Mg4AsBr3Cl2 in P-62m was studied in DFT (r2SCAN), where its K<sub>0</sub> equals 34 GPa.
Within PET-OMat-S (machine-learned potential), Mg<sub>2</sub>NiZnSn<sub>2</sub> in R3m is found to have a K<sub>0</sub> of 58 GPa.
Within PET-OMAD-S (machine-learned potential), RhCuAl4 in I422 is found to have a K<sub>0</sub> of 115 GPa.
MoW2O9 in Cmmm was studied in MACE-MPA-0 (machine-learned potential), where its K<sub>0</sub> equals 159 GPa.
Within DFT-PBE, K<sub>5</sub>SrCaP<sub>3</sub> in I-4m2 is found to have a K<sub>0</sub> of 21 GPa.
Ga<sub>3</sub>AlAsP<sub>2</sub>Sb in Pmm2 was studied in GFN1-xTB (tight binding), where its K<sub>0</sub> equals 64 GPa.
Within SevenNet-0 (machine-learned potential), Ni2GeSi in Pmn21 is found to have a K<sub>0</sub> of 149 GPa.
NiCuAl<sub>3</sub> in P3m1 was studied in MACE-MPA-0 (machine-learned potential), where its K<sub>0</sub> equals 130 GPa.
MgZnSn<sub>2</sub>O<sub>6</sub> in R3 was studied in SevenNet-l3i5 (machine-learned potential), where its K<sub>0</sub> equals 141 GPa.
Within PET-OMat-S+D3(BJ) (machine-learned potential), ordered GaTe₀.₁₂₅S₀.₁₂₅Se₀.₇₅ in Cm is found to have a K<sub>0</sub> of 30 GPa.
CoCu in P4/mmm was studied in DFT (LDA), where its K<sub>0</sub> equals 221 GPa.
Within PBE+D3(BJ), Ba<sub>2</sub>CaPbO in P4/mmm is found to have a K<sub>0</sub> of 40 GPa.